DFT results

With r2SCAN+rVV10, we obtain for the reaction Ti(NMe2)4 → Ti(NMe2)3* + NMe2* (dissociative adsorption) on bare Pd(111) (1.05 nm² cell) (remark: crowded by its periodic images; r2SCAN+rVV10's magnetism here may be an artefact; the saddle may be that of another motion) a transition-state Bader charge of the reacting Pd atom of 0.19 e, a transition-state Bader charge of the reacting Ti atom of 1.93 e and a transition-state Bader charge of the reacting N atom of -0.95 e.